Simulation summary

gas-phase reaction Al(CH3CH(CH2)CH3)2(CH3) → Al(CH3CH(CH2)CH3)(CH3)2 + CH3CHCH2
functional: PBE0-D3(BJ)
remark: not checked against measurements
reaction enthalpy at 298 K: 88.5 kJ/mol
reaction entropy at 298 K and 1 bar: 195 J/(mol K)